Simulation summary

crystal; space group; system; theory; remark; top optical phonon [cm-1]
tetragonal Co2RuSi2; I4/mmm; +2% (001) biaxial strain, out-of-plane dimension fixed; hybrid DFT (HSE06); without LO-TO splitting; 491
tetragonal Na2SrSiO4; I-42m; -; MACE-MPA-0 (machine-learned potential); without LO-TO splitting; 821